Relaxed structures from a DFT study of cyclo[CH2CH2CH2CHCHCH] adsorbed on Si/Ti-terminated C54-TiSi2(131) (axes a < b < c)

They can include metastable forms and reference structures, such as a clean host or a free molecule. Learned potentials proposed many of the starting structures, and made any amorphous part.

A slab (C6H9Si48Ti24), relaxed in rev-vdW-DF2 with the first 36 atoms held:
87
Lattice="11.2998 0 0 -0.3276 9.7828 0 0 0 25" pbc="T T F"
Ti 2.534 0.134 6.02
Si -0.004 1.211 6
Si 8.731 2.317 6.04
Ti 6.192 3.394 6.02
Si 3.653 4.472 6
Si 1.088 5.578 6.04
Ti 9.849 6.655 6.02
Si 7.311 7.733 6
Si 4.746 8.839 6.04
Si 6.667 0.95 6.575
Si 4.103 2.057 6.615
Ti 1.564 3.134 6.596
Si 10.325 4.211 6.575
Si 7.76 5.317 6.615
Ti 5.221 6.395 6.596
Si 2.682 7.472 6.575
Si 0.117 8.578 6.615
Ti 8.879 9.656 6.596
Si 4.083 0.167 8.302
Si 1.518 1.274 8.342
Ti 10.279 2.351 8.322
Si 7.74 3.428 8.302
Si 5.175 4.535 8.342
Ti 2.636 5.612 8.322
Si 0.098 6.689 8.302
Si 8.832 7.796 8.342
Ti 6.294 8.873 8.322
Si 8.189 1.013 8.918
Ti 5.651 2.09 8.898
Si 3.112 3.168 8.878
Si 0.547 4.274 8.918
Ti 9.308 5.351 8.898
Si 6.769 6.428 8.878
Si 4.204 7.535 8.918
Ti 1.666 8.612 8.898
Si 10.427 9.69 8.878
Ti 3.055 1.318 10.643
Si 0.522 2.404 10.624
Si 4.171 5.636 10.624
Si 7.824 8.906 10.619
Si 5.604 0.247 10.667
Si 9.263 3.518 10.689
Ti 6.703 4.582 10.679
Si 1.601 6.782 10.677
Ti 10.354 7.851 10.675
Si 0.954 0.008 11.247
Ti 9.734 1.041 11.193
Si 7.238 2.137 11.177
Si 10.874 5.41 11.187
Ti 5.735 7.554 11.243
Si 3.233 8.672 11.167
Si 4.619 3.242 11.304
Ti 2.083 4.314 11.301
Si 8.26 6.518 11.284
Ti 7.135 0.275 12.885
Si 4.66 1.296 12.867
Si 2.056 2.406 12.929
Ti 10.816 3.539 12.907
Si 8.339 4.542 12.928
Ti 3.137 6.839 12.858
Si 0.666 7.845 12.919
Si 5.64 5.673 12.965
Si 9.289 9.004 12.954
Ti 9.846 6.538 13.446
Ti 2.231 9.777 13.431
Si 11.261 1.046 13.467
Si 8.764 2.099 13.495
Ti 6.258 3.226 13.5
Si 1.001 5.477 13.505
Si 7.291 7.558 13.491
Si 4.738 8.668 13.517
Si 3.638 4.393 13.629
H 5.022 2.155 15.443
H 5.138 6.51 15.486
C 3.779 3.995 15.577
C 5.051 3.229 15.686
H 2.915 3.337 15.772
C 6.232 3.771 16.097
H 7.11 3.119 16.184
H 7.217 5.678 16.252
H 2.919 5.857 16.309
C 3.778 5.201 16.527
C 5.08 6.006 16.466
C 6.338 5.154 16.668
H 5.056 6.817 17.211
H 3.635 4.814 17.554
H 6.551 5.034 17.748

A slab (C6H9Si48Ti24), relaxed in rev-vdW-DF2 with the first 36 atoms held:
87
Lattice="11.2998 0 0 -0.3276 9.7828 0 0 0 25" pbc="T T F"
Ti 2.534 0.134 6.02
Si -0.004 1.211 6
Si 8.731 2.317 6.04
Ti 6.192 3.394 6.02
Si 3.653 4.472 6
Si 1.088 5.578 6.04
Ti 9.849 6.655 6.02
Si 7.311 7.733 6
Si 4.746 8.839 6.04
Si 6.667 0.95 6.575
Si 4.103 2.057 6.615
Ti 1.564 3.134 6.596
Si 10.325 4.211 6.575
Si 7.76 5.317 6.615
Ti 5.221 6.395 6.596
Si 2.682 7.472 6.575
Si 0.117 8.578 6.615
Ti 8.879 9.656 6.596
Si 4.083 0.167 8.302
Si 1.518 1.274 8.342
Ti 10.279 2.351 8.322
Si 7.74 3.428 8.302
Si 5.175 4.535 8.342
Ti 2.636 5.612 8.322
Si 0.098 6.689 8.302
Si 8.832 7.796 8.342
Ti 6.294 8.873 8.322
Si 8.189 1.013 8.918
Ti 5.651 2.09 8.898
Si 3.112 3.168 8.878
Si 0.547 4.274 8.918
Ti 9.308 5.351 8.898
Si 6.769 6.428 8.878
Si 4.204 7.535 8.918
Ti 1.666 8.612 8.898
Si 10.427 9.69 8.878
Ti 3.055 1.317 10.642
Si 0.522 2.404 10.623
Si 4.171 5.636 10.624
Si 7.825 8.907 10.62
Si 5.604 0.248 10.667
Si 9.263 3.519 10.689
Ti 6.703 4.583 10.68
Si 1.601 6.781 10.678
Ti 10.355 7.851 10.675
Si 0.954 0.008 11.248
Ti 9.733 1.042 11.195
Si 7.238 2.138 11.177
Si 10.874 5.41 11.187
Ti 5.736 7.556 11.239
Si 3.234 8.672 11.167
Si 4.617 3.243 11.303
Ti 2.083 4.313 11.301
Si 8.26 6.519 11.284
Ti 7.136 0.276 12.884
Si 4.657 1.298 12.868
Si 2.049 2.403 12.922
Ti 10.817 3.539 12.907
Si 8.341 4.544 12.93
Ti 3.137 6.839 12.859
Si 0.667 7.844 12.919
Si 5.64 5.679 12.964
Si 9.288 9.002 12.954
Ti 9.848 6.539 13.447
Ti 2.231 9.777 13.432
Si 11.26 1.045 13.47
Si 8.761 2.104 13.497
Ti 6.256 3.232 13.495
Si 1.004 5.475 13.507
Si 7.287 7.56 13.495
Si 4.739 8.669 13.512
Si 3.641 4.388 13.624
H 5.17 2.206 15.418
H 4.98 6.551 15.506
C 3.805 3.96 15.566
H 2.988 3.239 15.741
C 5.126 3.279 15.674
C 6.263 3.892 16.105
H 7.185 3.302 16.187
H 2.812 5.737 16.336
H 7.113 5.859 16.259
C 3.718 5.143 16.539
C 4.958 6.04 16.483
C 6.274 5.276 16.679
H 4.879 6.842 17.234
H 3.61 4.728 17.56
H 6.501 5.17 17.758

A slab (C6H9Si48Ti24), relaxed in rev-vdW-DF2 with the first 36 atoms held:
87
Lattice="11.2998 0 0 -0.3276 9.7828 0 0 0 25" pbc="T T F"
Ti 2.534 0.134 6.02
Si -0.004 1.211 6
Si 8.731 2.317 6.04
Ti 6.192 3.394 6.02
Si 3.653 4.472 6
Si 1.088 5.578 6.04
Ti 9.849 6.655 6.02
Si 7.311 7.733 6
Si 4.746 8.839 6.04
Si 6.667 0.95 6.575
Si 4.103 2.057 6.615
Ti 1.564 3.134 6.596
Si 10.325 4.211 6.575
Si 7.76 5.317 6.615
Ti 5.221 6.395 6.596
Si 2.682 7.472 6.575
Si 0.117 8.578 6.615
Ti 8.879 9.656 6.596
Si 4.083 0.167 8.302
Si 1.518 1.274 8.342
Ti 10.279 2.351 8.322
Si 7.74 3.428 8.302
Si 5.175 4.535 8.342
Ti 2.636 5.612 8.322
Si 0.098 6.689 8.302
Si 8.832 7.796 8.342
Ti 6.294 8.873 8.322
Si 8.189 1.013 8.918
Ti 5.651 2.09 8.898
Si 3.112 3.168 8.878
Si 0.547 4.274 8.918
Ti 9.308 5.351 8.898
Si 6.769 6.428 8.878
Si 4.204 7.535 8.918
Ti 1.666 8.612 8.898
Si 10.427 9.69 8.878
Ti 3.059 1.319 10.648
Si 0.517 2.402 10.616
Si 4.17 5.637 10.621
Si 7.826 8.906 10.621
Si 5.608 0.243 10.666
Si 9.26 3.517 10.685
Ti 6.702 4.585 10.683
Si 1.597 6.787 10.681
Ti 10.354 7.856 10.682
Ti 9.736 1.039 11.196
Si 7.235 2.136 11.176
Si 10.872 5.413 11.182
Ti 5.737 7.552 11.225
Si 3.234 8.671 11.183
Si 0.959 0.008 11.262
Si 4.623 3.242 11.294
Ti 2.079 4.32 11.275
Si 8.258 6.52 11.28
Ti 7.132 0.269 12.885
Si 4.69 1.291 12.853
Si 2.009 2.414 12.888
Ti 10.806 3.541 12.902
Si 8.334 4.545 12.915
Ti 3.139 6.818 12.86
Si 0.675 7.854 12.937
Si 5.601 5.679 12.974
Si 9.285 9.002 12.963
Ti 9.842 6.54 13.446
Ti 2.574 0.016 13.468
Si 11.257 1.051 13.495
Si 8.764 2.097 13.479
Ti 6.256 3.21 13.514
Si 0.996 5.475 13.493
Si 7.264 7.544 13.49
Si 4.764 8.615 13.527
Si 3.617 4.327 13.613
H 3.356 1.353 15.091
C 3.774 4.129 15.593
H 5.892 4.798 15.695
C 5.243 3.915 15.752
C 5.798 2.697 16.033
H 1.89 3.094 15.97
H 3.499 5.127 15.969
H 5.382 0.573 16.065
C 3.489 1.637 16.165
H 6.88 2.637 16.201
C 2.938 3.06 16.312
C 4.981 1.513 16.48
H 2.904 0.934 16.778
H 2.924 3.314 17.389
H 5.114 1.434 17.577

A slab (C6H9Si48Ti24), relaxed in rev-vdW-DF2 with the first 36 atoms held:
87
Lattice="11.2998 0 0 -0.3276 9.7828 0 0 0 25" pbc="T T F"
Ti 2.534 0.134 6.02
Si -0.004 1.211 6
Si 8.731 2.317 6.04
Ti 6.192 3.394 6.02
Si 3.653 4.472 6
Si 1.088 5.578 6.04
Ti 9.849 6.655 6.02
Si 7.311 7.733 6
Si 4.746 8.839 6.04
Si 6.667 0.95 6.575
Si 4.103 2.057 6.615
Ti 1.564 3.134 6.596
Si 10.325 4.211 6.575
Si 7.76 5.317 6.615
Ti 5.221 6.395 6.596
Si 2.682 7.472 6.575
Si 0.117 8.578 6.615
Ti 8.879 9.656 6.596
Si 4.083 0.167 8.302
Si 1.518 1.274 8.342
Ti 10.279 2.351 8.322
Si 7.74 3.428 8.302
Si 5.175 4.535 8.342
Ti 2.636 5.612 8.322
Si 0.098 6.689 8.302
Si 8.832 7.796 8.342
Ti 6.294 8.873 8.322
Si 8.189 1.013 8.918
Ti 5.651 2.09 8.898
Si 3.112 3.168 8.878
Si 0.547 4.274 8.918
Ti 9.308 5.351 8.898
Si 6.769 6.428 8.878
Si 4.204 7.535 8.918
Ti 1.666 8.612 8.898
Si 10.427 9.69 8.878
Si 0.508 2.382 10.615
Ti 6.711 4.583 10.649
Si 4.174 5.661 10.622
Si 7.83 8.896 10.632
Si 5.585 0.26 10.675
Ti 3.037 1.329 10.674
Si 9.26 3.511 10.67
Si 1.618 6.772 10.676
Ti 10.364 7.842 10.678
Ti 9.718 1.039 11.245
Si 7.219 2.153 11.168
Si 4.612 3.264 11.242
Ti 2.088 4.298 11.194
Si 10.888 5.401 11.193
Si 3.23 8.671 11.177
Si 0.937 0.002 11.284
Si 8.28 6.507 11.335
Ti 5.736 7.569 11.284
Ti 7.122 0.318 12.856
Si 4.651 1.319 12.918
Ti 10.801 3.523 12.876
Si 8.334 4.547 12.87
Si 5.711 5.675 12.948
Ti 3.174 6.8 12.895
Si 0.721 7.784 12.868
Si 1.973 2.475 12.958
Si 9.278 8.938 12.974
Ti 2.53 0.008 13.439
Ti 6.216 3.254 13.425
Si 11.263 1.019 13.51
Si 3.622 4.306 13.458
Si 1.14 5.345 13.499
Si 4.663 8.736 13.499
Si 8.732 2.133 13.55
Ti 9.929 6.479 13.581
Si 7.254 7.669 13.62
H 10.679 7.774 15.142
H 8.352 9.319 15.499
H 7.704 5.105 15.56
C 8.268 6.037 15.637
C 7.497 7.3 15.568
C 9.619 5.969 15.859
H 6.477 7.134 15.95
H 10.103 4.999 15.989
C 10.382 7.231 16.103
C 8.182 8.518 16.24
H 0.052 7.018 16.577
C 9.521 8.209 16.922
H 7.482 8.949 16.975
H 10.068 9.15 17.09
H 9.354 7.742 17.908

A slab (C6H9Si48Ti24), relaxed in rev-vdW-DF2 with the first 36 atoms held:
87
Lattice="11.2998 0 0 -0.3276 9.7828 0 0 0 25" pbc="T T F"
Ti 2.534 0.134 6.02
Si -0.004 1.211 6
Si 8.731 2.317 6.04
Ti 6.192 3.394 6.02
Si 3.653 4.472 6
Si 1.088 5.578 6.04
Ti 9.849 6.655 6.02
Si 7.311 7.733 6
Si 4.746 8.839 6.04
Si 6.667 0.95 6.575
Si 4.103 2.057 6.615
Ti 1.564 3.134 6.596
Si 10.325 4.211 6.575
Si 7.76 5.317 6.615
Ti 5.221 6.395 6.596
Si 2.682 7.472 6.575
Si 0.117 8.578 6.615
Ti 8.879 9.656 6.596
Si 4.083 0.167 8.302
Si 1.518 1.274 8.342
Ti 10.279 2.351 8.322
Si 7.74 3.428 8.302
Si 5.175 4.535 8.342
Ti 2.636 5.612 8.322
Si 0.098 6.689 8.302
Si 8.832 7.796 8.342
Ti 6.294 8.873 8.322
Si 8.189 1.013 8.918
Ti 5.651 2.09 8.898
Si 3.112 3.168 8.878
Si 0.547 4.274 8.918
Ti 9.308 5.351 8.898
Si 6.769 6.428 8.878
Si 4.204 7.535 8.918
Ti 1.666 8.612 8.898
Si 10.427 9.69 8.878
Si 0.509 2.379 10.612
Si 9.266 3.493 10.648
Si 4.155 5.659 10.589
Si 7.812 8.902 10.621
Si 5.582 0.263 10.706
Ti 3.042 1.34 10.688
Ti 6.711 4.579 10.653
Si 1.608 6.788 10.682
Ti 10.35 7.858 10.684
Ti 9.726 1.016 11.219
Si 7.221 2.146 11.206
Ti 2.072 4.303 11.193
Si 10.883 5.406 11.155
Si 3.229 8.687 11.185
Si 0.95 -0.001 11.277
Si 4.605 3.278 11.287
Si 8.251 6.52 11.328
Ti 5.735 7.556 11.313
Si 8.39 4.493 12.765
Ti 7.13 0.303 12.893
Ti 10.795 3.524 12.859
Si 5.533 5.621 12.89
Ti 3.143 6.812 12.878
Si 0.688 7.814 12.918
Si 4.678 1.355 12.981
Si 1.981 2.473 12.972
Si 9.301 8.981 13.037
Ti 9.9 6.49 13.444
Ti 2.538 0.018 13.452
Si 11.254 1.044 13.501
Si 8.788 2.066 13.538
Si 3.493 4.339 13.501
Si 1.078 5.387 13.481
Si 7.297 7.62 13.485
Si 4.666 8.738 13.52
Ti 6.265 3.363 13.604
C 6.264 5.424 15.087
H 9.155 5.521 15.054
C 7.231 6.602 15.184
H 5.229 5.745 15.282
C 6.615 4.128 15.633
C 8.596 6.212 15.755
H 6.782 7.321 15.896
H 8.659 3.411 15.976
H 5.731 3.546 15.966
H 9.203 7.109 15.982
C 7.855 3.954 16.507
C 8.432 5.296 16.975
H 7.595 3.325 17.374
H 9.403 5.137 17.471
H 7.758 5.787 17.699
